{"compound": "underdense amorphous InGaZnO4 of density 4.75 g/cm³", "system": "In atom (with a share of the trapped electrons; neighbours O at 2.17, 2.20 and 2.20 Å; nearest metal Zn at 2.54 Å; 2.87 Å from the defect) at an O vacancy (charge 0; the missing O was bonded to 2 In, 1 Ga and 1 Zn; nearest metals Ga at 2.0 Å, Zn at 2.5 Å, In at 2.6 Å, In at 2.9 Å and Zn at 3.3 Å)", "method": "r2SCAN", "remark": "a learned potential made the glass", "gain of s electrons in the atom's sphere (relative to the same atom without the defect)": 0.20}